| Formula | Symmetry | Method | Misfit strain for the best simple symmetry-preserving match to MgAl2O4(001) [%] |
|---|---|---|---|
| Mn7Fe2Co3Ni6 | P4/mmm | r2SCAN | 1.1 |